MnHfN2 in P3m1 / r2SCAN+U / noncollinear stabilization energy relative to the most stable collinear configuration: 20.1 meV per magnetic atom / energy lowering due to spin noncollinearity with the structure frozen: 25.7 meV per magnetic atom / noncoplanar stabilization energy relative to the most stable coplanar or collinear spin configuration: 0.0 meV per magnetic atom / energy lowering from the trial's own spin structure to the most stable one found, whether collinear or non-collinear: 20.1 meV per magnetic atom / angle between moments on the nearest non-collinearly aligned neighbours: 120 ° / resultant moment per magnetic site with spin orientations relaxed: 0.00 Bohr magnetons
Mn3B in Cmcm / DFT (r2SCAN) / noncollinear stabilization energy relative to the most stable collinear configuration: 0.0 meV per magnetic atom / energy lowering due to spin noncollinearity with the structure frozen: 0.0 meV per magnetic atom / noncoplanar stabilization energy relative to the most stable coplanar or collinear spin configuration: 0.0 meV per magnetic atom / energy lowering from the trial's own spin structure to the most stable one found, whether collinear or non-collinear: 0.0 meV per magnetic atom / resultant moment per magnetic site with spin orientations relaxed: 0.00 Bohr magnetons / magnetisation with non-collinear order allowed: 0.00 T